According to rVV10, a freestanding sheet of Cl1 Sb1 Se1 [#12] (number of layers: 4) has an energy of cleavage of 0.35 J/m^2. At the rev-vdW-DF2 level, a freestanding sheet of ZnSnO3 (zinc tin trioxide) [#160] (number of layers: 3) shows an energy of cleavage of 0.45 J/m^2.